formula	symmetry	method	remark	formation energy per atom [eV/atom]
Mn₆SiSnC₂	P4/mmm	PBEsol	doubtful	-0.18
InBAsSb	Pmm2	PBEsol	doubtful: it includes the strain energy of another functional's geometry	0.31
SnZn₂GeO₆	R3	WC	doubtful: it includes the strain energy of another functional's geometry	-1.59
NbSi₅C₆	P3m1	RPBE	doubtful: it includes the strain energy of another functional's geometry	-0.10